- CsBiIn$_{2}$Cl$_{6}$ (R3): r²SCAN+rVV10 electron mass m* in the basal (ab) plane 2.0 mₑ, conduction-band effective mass along c 1.3 mₑ
- gamma-BaP$_{2}$O$_{6}$: DFT-r2SCAN electron effective mass along a direction 11° from the reciprocal axis c* 0.49 mₑ, electron mass transverse to that direction 0.52 mₑ